With PBEsol, we obtain for KSrNbPO6 (space group F-43m, no. 216) a N(E) within ~0.4 eV of EF of 0.372 states/eV per atom. With PBE, we obtain for Hf3Nb2Al3 (space group P63/mcm, no. 193) a N(E) within ~0.4 eV of EF of 0.713 states/eV per atom. Calculations on Ni-site Ga (Ga_Ni) (next to 2 Cu and 6 Sn) in Ni2AuCuSn4 (space group P2/m, no. 10) (site fraction 1/8) with r2SCAN yield a N(E) within ~0.4 eV of EF of 0.378 states/eV per atom. With LAK, we obtain for Sn substituting for Mo in TiMoN2 (space group P-6m2) (25% Sn) a N(E) within ~0.4 eV of EF of 0.424 states/eV per atom. Calculations on W-site Re (Re_W) in WMoGe2Si2 (space group P4mm, no. 99) (site fraction 1/4) with PBEsol yield a N(E) within ~0.4 eV of EF of 0.193 states/eV per atom. With PBEsol, we obtain for Mo-site Cr (Cr_Mo) (next to 12 Co, 3 Mo and 1 Ta) in TaNbMo2Co8 (space group P3m1, no. 156) (site fraction 1/6) a N(E) within ~0.4 eV of EF of 1.469 states/eV per atom, a spin polarization near the Fermi level of -4.99 %, a net spin magnetization integrated over the cell of 7.171 μB and a maximum atom-resolved spin moment of 1.827 μB. Calculations on MgAl3 (space group Cmmm, no. 65) with PBEsol yield a N(E) within ~0.4 eV of EF of 0.355 states/eV per atom. With LAK, we obtain for a neutral C vacancy in Ge5Si2C (space group P3m1) (32-atom cell) a N(E) within ~0.4 eV of EF of 0.146 states/eV per atom. Calculations on a neutral In vacancy defect (Vac_In) in In2AlP2Sb (space group P-3m1, no. 164) (simulation box of 24 atoms) with PBEsol yield a N(E) within ~0.4 eV of EF of 0.384 states/eV per atom. Calculations on a neutral Zr vacancy defect (Vac_Zr) (site 1 of 2) in HfZr4N5 (space group C2/m, no. 12) (simulation box of 30 atoms) with rev-vdW-DF2 yield a N(E) within ~0.4 eV of EF of 0.253 states/eV per atom. With LDA, we obtain for a neutral Cu vacancy defect (Vac_Cu) in Cu2NF (space group P-4m2, no. 115) (simulation box of 32 atoms) a N(E) within ~0.4 eV of EF of 0.407 states/eV per atom. Calculations on WTiMo2Te8 (space group Cm, no. 8) with r2SCAN yield a N(E) within ~0.4 eV of EF of 0.343 states/eV per atom. Calculations on Ta-site Hf (Hf_Ta) in TaNbCo4 (space group F-43m, no. 216) (site fraction 1/4) with PBE yield a N(E) within ~0.4 eV of EF of 1.432 states/eV per atom, a net spin magnetization integrated over the cell of 4.39 μB and a maximum atom-resolved spin moment of 0.302 μB. With r2SCAN, we obtain for N-site F (F_N) (next to 3 Hf and 3 Zr) in HfZrTiN3 (space group P3m1, no. 156) (site fraction 1/12) a N(E) within ~0.4 eV of EF of 0.357 states/eV per atom. Calculations on Cl-site Te (Te_Cl) in TiOHCl (space group Pmm2, no. 25) (12.5% Te doping) with PBEsol yield a N(E) within ~0.4 eV of EF of 0.472 states/eV per atom, a spin polarization near the Fermi level of 12.90 %, a net spin magnetization integrated over the cell of 7.315 μB and a maximum atom-resolved spin moment of 0.945 μB. Calculations on Sn-site Ga (Ga_Sn) in La2SnS5 (space group Pbam, no. 55) (site fraction 1/4) with PBE (remark: doubtful) yield a N(E) within ~0.4 eV of EF of 0.153 states/eV per atom.